Calculated properties

Within DFT (PBEsol), the band of the bend of OH bonded to Si (the lower in wavenumber of 2 such; 3 modes per cell) at the reacting site after the step In-O-H* + HfCl4 → In-O-HfCl3* + HCl (earlier: InMe3 binds at O-H and loses Me as CH4, then H2O replaces the grafted group's Me with OH, releasing CH4 (twice)) on low-cristobalite SiO₂(101) (single-silanol coverage: 4.9 nm⁻²) (1.6 nm² cell) (remark: such values missed their lab check in r2SCAN+rVV10; another conformer than in r2SCAN+rVV10; the product may have lower forms) is found to have a mean harmonic wavenumber weighted by IR intensity of 880 cm-1.